DFT results

LAK on r²SCAN geometries gives an O atom (of a hydroxyl; neighbours Zn at 1.94 Å (which has 4 O), In at 2.15 Å (5 O), In at 2.30 Å (5 O); H at 1.016 Å; 1.02 Å from the defect) at interstitial H (charge +1; as a hydroxyl; nearest metals In at 2.5 Å, Ga at 2.5 Å, Zn at 2.5 Å, In at 2.5 Å and In at 3.0 Å) in InGaZnO4 in the amorphous phase (remark: such values missed their lab check; a learned potential made the glass; the sign means little, as η is near 1) a ¹⁷O quadrupolar coupling constant C_Q of -4.11 MHz and an EFG tensor asymmetry of 0.84.
LAK on r²SCAN geometries predicts that an O atom (bonded to 1 Ga and 3 Zn at 1.81 to 2.06 Å) in Ga-Zn-O in the amorphous phase (Ga:Zn at. ratio 1:5) (defect-free, melt-quenched sample 1) (remark: such values missed their lab check; a learned potential made the glass) has a ¹⁷O quadrupolar coupling constant C_Q of 3.71 MHz.
HSE06 on r²SCAN geometries predicts that an O atom (bonded to 1 In and 2 Ga; 3.37 Å from the defect) at an O vacancy (charge +2; the missing O was bonded to 1 In and 2 Ga; nearest metals Ga at 2.3 Å, Ga at 2.3 Å, Ga at 2.6 Å, Ga at 2.8 Å and In at 3.1 Å) in In-Ga-O in the amorphous phase (In:Ga at. ratio 1:1) (remark: such values missed their lab check; a learned potential made the glass; the sign means little, as η is near 1) has a ¹⁷O quadrupolar coupling constant C_Q of 4.06 MHz.
LAK on r²SCAN geometries gives an O atom (bonded to 4 Zn at 1.98 to 2.02 Å) in amorphous In-Zn oxide (In:Zn = 1:3) (defect-free, quenched sample 1) (remark: such values missed their lab check; a learned potential made the glass) a ¹⁷O quadrupolar coupling constant C_Q of -2.26 MHz.